Calculations on CaB2S4 (space group I-4) with HSE06 hybrid DFT yield a calculated minimum direct band gap of 4.66 eV.

Calculations on RbTlCrF4 (space group I-4m2) with r2SCAN+U yield a site magnetic moment (max.) of 2.83 Bohr magnetons and a net magnetization of 0.00 T.